Formula	Symmetry	Theory	Remark	Formation energy [eV/atom]
tetragonal ordered Ba₀.₂₅Ca₀.₇₅S	P4/mmm	MS0	-	-2.27
Co5NiGe4	Pm	DFT (LDA)	doubtful: it includes the strain energy of another functional's geometry	-0.23